First-principles data

1. a free-standing (111) film of 6 cation layers cut from polar orthorhombic (Pca21) ZrO2, polar axis c, with 1 × (OH⁻ added on the positive face and H⁺ added on the negative face), doped with 2 N for O and 1 O vacancy per 46 Å² cell, dopants in the outermost cation layer at the polarization's positive face: r²SCAN+rVV10 (remark: not checked against measurements; includes a lasting rearrangement of the host) dopant solution energy referenced to NH3 (taken up) and H2O (released) 2.151 eV per N